First-principles data

When KGa(SO₄)₂ (space group #12) is calculated with HSE06, the theoretical electronic band gap is 6.78 eV.